{"formula": "CsLi3Te2", "sg": "C2/m, monoclinic", "xc": "r²SCAN", "modulus of rigidity [GPa]": 11, "Young modulus [GPa]": 27}
{"formula": "HfZr2N4", "sg": "Pnma", "xc": "r2SCAN+rVV10", "modulus of rigidity [GPa]": 104, "Young modulus [GPa]": 270}
{"formula": "CaGa2SnAs4", "sg": "I-42m, tetragonal", "xc": "r2SCAN+rVV10", "modulus of rigidity [GPa]": 13, "Young modulus [GPa]": 37}
{"formula": "Na2Ni3O5", "sg": "C2/m", "xc": "r2SCAN+U", "modulus of rigidity [GPa]": 86, "Young modulus [GPa]": 215}
{"formula": "Mg2Pd3Sb", "sg": "P-3m1, trigonal", "xc": "r²SCAN", "modulus of rigidity [GPa]": 36, "Young modulus [GPa]": 99}
{"formula": "In2AlP3", "sg": "I-4m2, tetragonal", "xc": "r²SCAN", "modulus of rigidity [GPa]": 39, "Young modulus [GPa]": 100}
{"formula": "Zr21S8", "sg": "I4/m, tetragonal", "xc": "r²SCAN", "modulus of rigidity [GPa]": 58, "Young modulus [GPa]": 150}
{"formula": "ScHfN", "sg": "P-6m2, hexagonal", "xc": "r²SCAN", "modulus of rigidity [GPa]": 84, "Young modulus [GPa]": 208}
{"formula": "Ti3ON", "sg": "R3c, rhombohedral", "xc": "r²SCAN", "modulus of rigidity [GPa]": 127, "Young modulus [GPa]": 322}
{"formula": "TiV5C6", "sg": "C2/m, monoclinic", "xc": "r²SCAN", "modulus of rigidity [GPa]": 221, "Young modulus [GPa]": 535}
{"formula": "MnB4", "sg": "Pnnm", "xc": "r²SCAN", "modulus of rigidity [GPa]": 263, "Young modulus [GPa]": 602}
{"formula": "Y2SbTe", "sg": "P4/mmm, tetragonal", "xc": "r²SCAN", "modulus of rigidity [GPa]": 39, "Young modulus [GPa]": 97}
{"formula": "Na2Mg5Si4O14", "sg": "P-1, triclinic", "xc": "r2SCAN+U", "modulus of rigidity [GPa]": 57, "Young modulus [GPa]": 140}
{"formula": "Rb2Mn3Te4", "sg": "Ibam, orthorhombic", "xc": "r²SCAN", "modulus of rigidity [GPa]": 11, "Young modulus [GPa]": 27}
{"formula": "LiMn3O6", "sg": "Cm, monoclinic", "xc": "r²SCAN", "modulus of rigidity [GPa]": 79, "Young modulus [GPa]": 199}
{"formula": "BaInO3", "sg": "Pm-3m, cubic", "xc": "r²SCAN", "modulus of rigidity [GPa]": 47, "Young modulus [GPa]": 124}